crystal & symmetry & system & functional & remark & result \\
\hline
HgLi2Br4 & P-42m & neutral Br monovacancy, 28-atom cell & r2SCAN & - & net spin moment of the cell 1 μB; largest spin moment on one atom 0.323 μB \\
Ga2CoIr2FeHf2 & P-4m2 & Al on the Ga site, 25% Al & PBEsol & - & density of states within about 0.4 eV of the Fermi level 0.416 states/eV per atom; spin polarisation near the Fermi level 1.59 %; net spin moment of the cell 1.633 μB; largest spin moment on one atom 0.961 μB \\
AuY & Cmcm & (100) face, 7.4 Å film & r2SCAN & - & mean distance to the nearest neighbour 2.935 Å; distance between the film's outermost nuclei 5.567 Å; shortest distance between two atoms 2.886 Å \\
SrInP & - & (100) film, about 7 Å thick (on the ordered crystal's own axes), with Ba for the outermost Sr & PBEsol & doubtful & density of states within about 0.2 eV of the Fermi level 0.415 states/eV per atom \\
V5NbC4 & P4/m & - & LAK & - & density of states within about 0.4 eV of the Fermi level 0.507 states/eV per atom; energy of mixing from Nb3C2 and V3C2 in the P4/mbm structure 102.9 meV/atom \\
Sn2Rh & I4/mcm & Bi on the Sn site, 1 in 16 & mBEEF & doubtful: it includes the strain energy of another functional's geometry & substitution energy 0.69 eV \\
Al9Ga12Ge2P19 & P1 & middle pair & r²SCAN+rVV10 & doubtful: it includes the strain energy of another functional's geometry & interaction energy of the pair (negative for attraction) 0.179 eV \\
VGaO4 & Pnc2 & Si on the Ga site, 12.5% Si & vdW-DF2 & - & net spin moment of the cell 1 μB; largest spin moment on one atom 0.302 μB \\
CaMgF4 & - & (001) film, about 8 Å thick (on the ordered crystal's own axes), with Cl for the outermost F & r2SCAN & - & electron affinity 1.87 eV \\
Mg2HgCd3O6 & P1 & - & MACE-MPA-0 (machine-learned potential) & - & bulk modulus 96 GPa \\
BaMgY2O5 & Immm & (100) surface, 7.5 Å film & LDA & - & calculated smallest direct gap 2.524 eV \\
Bi2Te3 & - & neutral Bi vacancy (5-fold site) in a sheet, 30-atom cell, Bi-rich & r²SCAN+D3(BJ) & doubtful: it includes the strain energy of another functional's geometry & formation energy 1.93 eV \\
Si6CGe5 & Pm & neutral Si monovacancy (site 2 of 6), 24-atom cell & HSE06 & - & density of states within about 0.4 eV of the Fermi level 0.129 states/eV per atom \\
Al2VTi3N2 & P3m1 & - & r²SCAN+D3(BJ) & - & formation energy -1.22 eV per atom \\
Pt4SnSe10 & P-3m1 & S on the Se site (site 5 of 5), 10% S & rVV10 & - & density of states within about 0.4 eV of the Fermi level 0.253 states/eV per atom \\
MgTi2C & P63/mmc & - & PBEsol & - & bulk modulus 102 GPa \\
W5V2C2N5 & P3m1 & Mo on the W site (site 4 of 5), 6.67% Mo & r2SCAN & - & lattice constant a 2.849 Å; lattice constant c 19.54 Å; mean distance from the doped site to its 6 nearest neighbours 2.170 Å; change in volume per atom -0.073 % \\
ordered CuIn0.5Ga0.5SeTe & C2 & (100) face, 11.8 Å film & HSE06 & - & mean distance to the nearest neighbour 2.499 Å; distance between the film's outermost nuclei 12.00 Å; shortest distance between two atoms 2.356 Å \\
A15 AlNb3 & - & Y on the Nb site, 1 in 24 & HISS & - & density of states within about 0.4 eV of the Fermi level 0.738 states/eV per atom \\
BiPd4As3 & Imm2 & (010) face, 12.0 Å film & HSE06 & - & density of states within about 0.2 eV of the Fermi level 0.414 states/eV per atom \\
Au2Y & I4/mmm & - & HSE06 & - & density of states within about 0.4 eV of the Fermi level 0.303 states/eV per atom \\
Ag9Cu & P4/m & (110) surface, 9.0 Å film & HSE06 & doubtful: it includes the strain energy of another functional's geometry & surface energy 0.97 J/m² \\
Al3Ag8 & C2/m & neutral Al monovacancy (next to 12 Ag), 33-atom cell & r2SCAN & - & density of states within about 0.4 eV of the Fermi level 0.274 states/eV per atom \\
CuPd2Ca2Ge3 & Pm & - & r2SCAN & - & lattice constant c 8.919 Å; density 6.184 g/cm³; mean distance to the nearest neighbour 2.603 Å; mean distance from Ca to its 14 nearest neighbours 3.233 Å \\
NiY2Ge3 & P6/mmm & neutral Ge monovacancy, 24-atom cell & r2SCAN & - & density of states within about 0.4 eV of the Fermi level 0.432 states/eV per atom \\
TiWTa4C6 & P3m1 & Zr on the Ta site (site 2 of 4), 1 in 16 & PBEsol & - & density of states within about 0.4 eV of the Fermi level 0.313 states/eV per atom \\
WRh & Pmma & (100) surface, 8.8 Å film & rev-vdW-DF2 & - & work function 5.15 eV \\
Ni2CeP2 & I4/mmm & (100) face, 7.8 Å film & r2SCAN & - & net magnetic moment 0.08 μB per atom \\
Pb3PdO4 & I4/mmm & - & PBEsol+DMFT & - & largest lasting moment of a d shell in the paramagnet 0.024 μB; largest instantaneous moment of a d shell 0.919 μB \\
Ti2HfSiO8 & Imm2 & (010) face, 9.7 Å film & SevenNet-0 (machine-learned potential) & - & surface energy 0.86 J/m² \\
PbMg2F6 & P-31m & (10-11) face, 10.3 Å film & r2SCAN & - & ionization potential 7.77 eV \\
Ni2PdCoFe4 & Pm & neutral Pd monovacancy (next to 2 Co, 8 Fe and 3 Pd), 48-atom cell, from the pure elements & PBEsol & - & formation energy 2.33 eV \\